DFT results

| crystal | system | theory | remark | ²⁹Si isotropic hf coupling (A_xx + A_yy + A_zz)/3 [MHz] | anisotropic ²⁹Si hyperfine constant b (A∥ = a + 2b) [MHz] |
|---|---|---|---|---|---|
| β-silicon nitride | interstitial iron, charge +2, spin 2, about Ci symmetry, nucleus: Si with 4 N at 1.70 to 1.77 Å, 2.84 Å from the atom with the most spin, mean of 2 alike | hybrid DFT (HSE06) | the isotropic part lacks core polarization | -0.14 | -0.64 |
| 4H-silicon carbide | silicon antisite on the carbon site, 4H polytype, charge +1, spin 1/2, on the quasi-cubic site of C, about C1 symmetry, nucleus: Si with 3 C at 1.85 to 1.88 Å and 1 Si at 2.20 Å, 2.2 Å from the atom with the most spin | PBEsol on HSE06 geometries | the isotropic part lacks core polarization | -3.48 | -11.0 |